First-principles data

When CsNb₃Sn₅ [P6/mmm] is calculated with r²SCAN, the rigidity modulus is 21 GPa and the Young's modulus E is 50 GPa. We ran r²SCAN on Zr₅TiNi₆As₅P [P2₁/m] and found that its enthalpy of formation is -0.97 eV/atom.